First-principles data

According to rev-vdW-DF2, an ordered monolayer of the aminosilane C10H17NSi (O-H* + R-SiMe2(NMe2) → O-SiMe2R* + HNMe2, R = phenyl) on hydroxylated wurtzite ZnO(0001), with 5.6 bridging OH per nm² (remark: not checked against measurements; the polar slab has an unscreened field; a small difference, which magnifies errors; at one density or more, includes a rearrangement of the surface) has a reaction energy per additional molecule as coverage goes from 2.22 to 2.77 nm⁻² (negative if favourable) of -0.5 eV.
At the PBEsol on HSE06 geometries level, an arsenic–manganese defect pair (As(N)–Mn(Ga)) in GaN (gallium nitride) (charge +2, spin 1, about C3v symmetry, nucleus: Mn with 3 N at 1.80 to 1.81 Å and 1 As at 2.23 Å, part of the defect and with the most spin) shows a spin-up minus spin-down electron count in the atom's Voronoi cell of 1.840 electrons.
According to PBEsol (partly with r2SCAN force constants) + T-matrix and Boltzmann transport, carbon in an interstitial position in zinc blende boron phosphide (neutral charge state) (remark: the same calculation in r2SCAN missed its lab check; from a small supercell, whose images affect the defect strongly; the force constants are rough) has a lattice thermal conductivity κ_L (300 K, 1e17 defects/cm³) of 486 W/m·K, a lattice thermal conductivity at 300 K for a defect concentration of 1 × 10¹⁸ cm⁻³ of 432 W/m·K, a phonon contribution to the thermal conductivity at 300 K with 1 × 10¹⁹ defects per cm³ of 283 W/m·K and a κ_L at 300 K with 1 × 10²⁰ defects/cm³ of 115 W/m·K.
At the GGA-PBEsol level, S randomly substituted for Si in NiSi (nickel monosilicide) in Pnma (concentration 24% on the silicon sublattice, 12.0 per 100 sites overall) shows a typical spacing from one sulfur atom to the closest other sulfur atom of 3.18 angstrom, a typical interatomic distance from sulfur to the closest silicon atom of 2.77 angstrom, a typical interatomic distance from sulfur to the closest nickel atom of 2.21 angstrom, a typical spacing from one silicon atom to the closest other silicon atom of 2.66 angstrom, a typical interatomic distance from silicon to the closest nickel atom of 2.28 angstrom and a typical spacing from one nickel atom to the closest other nickel atom of 2.58 angstrom.
According to r2SCAN+rVV10//rev-vdW-DF2, oxygen-assisted abstraction Mo(CH2CHCH2)4* + O* → Mo(CH2CHCH2)3(CH2CHCH)* + OH* on Mo(110) precovered with 9.1 O per nm² (periodic surface cell of 1.75 square nanometres) (remark: the same calculation in rev-vdW-DF2 missed its lab check on clean surfaces' barriers) has a ΔE‡ from the separately adsorbed reactants of 1.51 eV.
At the rev-vdW-DF2 level, CH3OH(ads) → CH3O(ads) + H(ads) on HfSi(210) (Si termination, b < c < a setting) (remark: this method missed its lab check) shows a barrier height from the adsorbed reactant to the transition state of 0.54 eV and an E_a,app (from the gas-phase reactant) of -0.62 eV.
According to r2SCAN-D4//ωB97X-D3(BJ), gaseous Fe(cod)⁻ (quartet, anion of: (1,5-cyclooctadiene)iron) (remark: the doublet is spin-contaminated, so the true gap may differ much; a ground state's spin is unsure; more diffuse functions might bind the anion more) has an E_el(doublet) − E_el(quartet) of 0.20 eV.
At the RPBE level, diffusion of the pair of substitutional Cl and a vacancy on Ru sites along the Σ7 (321)[-111] symmetric tilt grain boundary in CsCl-type RuAl (remark: not checked against measurements) shows an E_seg relative to the same defect in bulk RuAl (negative = bound) of -2.12 eV.
According to r2SCAN meta-GGA, interstitial Zn in Si2N2O in Cmc21 (in the lowest form on its migration path) (remark: not checked against measurements) has a lowest eigenvalue of the elastic dipole tensor in charge state +2, with the Fermi level at the VBM (positive for lattice expansion) of -14.7 eV, an intermediate principal component of the defect elastic dipole in charge state +2, Fermi energy at the valence-band maximum, positive for a defect that expands the host of -13.4 eV and a largest elastic dipole eigenvalue at charge +2, Fermi energy at the valence-band maximum (positive if the lattice expands) of -10.9 eV.
According to ωB97M-V//ωB97X-D3(BJ), gaseous CoCp(C2H4) (name: (cyclopentadienyl)(ethylene)cobalt) (remark: not checked against measurements; unsure, as CCSD(T) disagrees) has an adiabatic electron affinity EA_ad of 0.50 eV and an anion vertical detachment energy of 0.57 eV.
At the rev-vdW-DF2 level, the dissociation of adsorbed TiCl4 into adsorbed TiCl3 and Cl on the Ti-covered, Al-terminated Al3Ti(110) surface (17.9 Ti nm⁻²) (periodic surface cell of 1.4 square nanometres) (remark: this method missed its lab check on clean surfaces' barriers; the surface itself rearranges) shows an E_a,app (from the gas-phase reactant) of -6.62 eV and a transition-state energy relative to that on the clean surface, both referenced to the gas phase of -4.84 eV.
According to r2SCAN ΔSCF on r2SCAN+rVV10 geometries, an N atom (in C2H8NSi; bonded to 2 C and Si) of reacted SiH3(NMe2) (split into C2H8NSi (on O) and H (on Si)) on dehydrated a-SiO2 surface carrying free OH groups (1.4 per nm²) alongside strained, exposed Si atoms (at a coverage of 0.69/nm²) (remark: not checked against measurements; one small patch, and a learned potential made the glass; the surface is metastable, as it has a lower form; other products may be lower) has a core-level N 1s binding-energy shift (relative to N bonded to 2 C and Si in gaseous SiH3(NMe2)) of -0.03 eV, an initial-state part of the N 1s shift (relative to N bonded to 2 C and Si in gaseous SiH3(NMe2)) of 0.82 eV and a final-state (screening) part of the N 1s shift (relative to N bonded to 2 C and Si in gaseous SiH3(NMe2)) of -0.85 eV.
At the HSE06 on r2SCAN geometries level, P_C at a 90° C-core Shockley partial on the (0001) basal plane of SiC (silicon carbide) in P6_3mc (4H polytype, Burgers vector 1/3⟨1-100⟩, line along ⟨11-20⟩, glide plane (0001), core structure: glide set, with the double-period reconstruction, one defect per 12.3 Å of line) (remark: the same calculation in r2SCAN missed its lab check in Si) shows a binding energy to the dislocation (positive = attractive) at a Fermi level 0.49 eV above the VBM of 1.79 eV and a binding energy to the dislocation (positive = attractive) at a Fermi level 2.91 eV above the VBM of 2.28 eV.
At the ωB97M-V/C-PCM//B3LYP-D4 level, the breaking of the Ge-Si bond in a cluster model of SiGe, GeH3-SiH3, by HF with H3O⁺ participation in the aqueous phase (3 additional explicit water molecules, 1 M preassociated etchant, direct pathway without adduct formation) (remark: this method missed its lab check) shows a free energy of the pre-reaction complex with respect to the isolated reactants at 25 °C of 47.6 kJ/mol, a free-energy barrier from the separated reactants at 25 °C for forming Ge–F and breaking Ge–Si with 3 H transfers of 208.7 kJ/mol and a G_rel of the product complex (25 °C, reference: infinitely separated reactants) of 11.1 kJ/mol.
According to LAK with a full core hole on r2SCAN geometries, the mean spectrum of 64 random O atoms in underdense amorphous InGaZnO4 of density 4.75 g/cm³ (no defects present, broadening width 1 eV, energy scale anchored to the peak measured in ZnO) (remark: such values missed their lab check; a learned potential made the glass) has an O K-edge absorption threshold (taken at a cross-section of 0.25 Mb) of 531.65 eV, an O K-edge XAS intensity-weighted average energy (IWAE, 528–548 eV) of 538.48 eV and an oxygen K-shell absorption peak energy E_p (only peak) of 534.8 eV.
At the LAK on r2SCAN geometries level, an O atom (bonded to 2 Ga and 1 Zn; 2.56 Å from the defect) at interstitial H (charge +1; as a hydroxyl; nearest metals Ga at 2.2 Å, Zn at 2.4 Å, Ga at 2.7 Å, In at 2.8 Å and In at 2.9 Å) in amorphous In-Ga-Zn oxide (In:Ga:Zn = 1:4:1) (remark: such values missed their lab check; a learned potential made the glass) shows a NQCC C_Q for ¹⁷O of 3.44 MHz.
According to GGA-PBEsol, the band of the O-H stretch of hydrogen-bonded OH bonded to two Al (the lower in wavenumber of 2 such; one mode per cell) at the reacting site after the step O-H* + HfCl4 → O-HfCl3* + HCl on a-Al2O3 surface at a coverage of 7.2 OH/nm² (slab model with a cell area of 1.1 nm²) (remark: not checked against measurements; one small patch, and a learned potential made the glass; other bonds also changed, which the equation doesn't show; the product may have lower forms) has an out-of-plane IR intensity per cell of 0.1 km/mol.
According to rev-vdW-DF2, the reaction CpH* → (Cp)* + H* on Pt(111) has a d_TS(C-H), breaking bond of 1.65 angstrom, a magnitude of the TS imaginary frequency with the slab atoms held fixed of 715 cm-1, a net QTAIM charge on the adsorbate in the transition state of 0.21 e and a zero-point energy correction to the forward activation energy of -0.19 eV.
According to HSE06 hybrid DFT, Fe on Al's site in YAG (Y3Al5O12) in Ia-3d (on the 24d site with 4 O neighbours at a mean 1.77 Å) (remark: this method missed its lab check on levels) has a ZPL energy for hole capture by the -1 charge state of 4.18 eV, a relaxation energy for hole capture in charge state -1 of 1.17 eV, an average phonon energy ⟨ħω⟩ for hole trapping at a defect of charge -1 of 77 meV, a S (Huang–Rhys, lower bound) for h⁺ capture at q = -1 of 15.3, a classical barrier for nonradiative hole capture in charge state -1 of 1.93 eV and an emission peak energy for radiative hole capture in charge state -1 of 3.01 eV.
At the r2SCAN meta-GGA level, an O dangling bond (backed by one Si) with added H near the interface of SiO2 on Si(001) under 1.5% biaxial tension (within non-crystalline SiO2, 5.4 Å from interface no. 1) (remark: one site in one model; this method missed its lab check) shows a bond length O-H (q = 0) of 0.963 angstrom, a harmonic O-H stretching-mode wavenumber (q = 0) of 3738 cm-1, an anharmonic O-H stretch wavenumber, charge state 0 of 3526 cm-1, a harmonic O–²H stretching frequency, charge state 0 of 2721 cm-1 and an anharmonic fundamental O–²H stretch wavenumber, charge state 0 of 2609 cm-1.
At the RPBE//r2SCAN+rVV10 level, the reaction Hf* + 4 F* + N2H4(g) → Hf vacancy + HfF4(N2H4)(g) at a top Hf atom (originally bonded to 6 F) on HfF4(100) (in-plane supercell area: 1.52 nm2) (remark: not checked against measurements) shows an overall reaction energy, normalized per atom removed of 0.13 eV.
At the HSE06-D3(BJ)//r2SCAN+rVV10 level, the reaction Ba* + 2 F* + Si(CH3)3(OCH3)(g) → Ba vacancy + BaF(OCH3)(g) + SiF(CH3)3(g) at a top Ba atom (originally bonded to 7 F) on BaF2(111) (1.48 nm² cell) (remark: r2SCAN+rVV10 missed its lab check on which materials etch) shows an overall reaction energy, normalized per atom removed of 6.08 eV.
According to rev-vdW-DF2//r2SCAN+rVV10, the reaction La* + 3 Cl* + Htfac(g) → La vacancy + LaCl2(tfac)(g) + HCl(g) (tfac = trifluoroacetylacetonate) at a top La atom (originally bonded to 8 Cl) on LaCl3(10-10) (1.96 nm² cell) (remark: r2SCAN+rVV10 missed its lab check on which materials etch) has an overall reaction energy, normalized per atom removed of 3.97 eV.
At the r2SCAN molecular dynamics level, one impact of a neutral 50 eV Ar atom on silicon (100) (clean p(2×2) buckled-dimer starting surface, added fluorine coverage 13.5 nm⁻²) (along the surface normal, aiming point 0.1 Å from the uppermost Si atom, trajectory missing F 0.8 Å above the top by 1.30 Å and F 0.6 Å above the top by 1.50 Å, 0 K slab, depth d > 0 below the host's highest atom, d < 0 above it) (remark: one trajectory, not a mean) shows an instantaneous slab kinetic energy (t = 44.6 fs) of 34.29 eV, an instantaneous slab kinetic energy (t = 66.6 fs) of 18.19 eV, an instantaneous slab kinetic energy (t = 87.7 fs) of 13.29 eV, an instantaneous slab kinetic energy (t = 108.7 fs) of 11.24 eV, an instantaneous slab kinetic energy (t = 151 fs) of 11.21 eV and an instantaneous slab kinetic energy (t = 401.1 fs) of 8.51 eV.